Simulation summary

Crystal & Space group & Case & Method & Remark & Equilibrium activation energy of diffusion by Ti vacancies, from its most stable site (Ti-rich) [eV] & Equilibrium activation energy of diffusion by Ti vacancies, from its most stable site (Si-rich) [eV] \\
\hline
orthorhombic titanium monosilicide & Pnma & Re solute, chemical potentials bounded by the elemental phases or spontaneous vacancy formation, competing compounds not considered & PBEsol on r²SCAN geometries & the same calculation in r2SCAN missed its lab check & 7.47 & 4.93 \\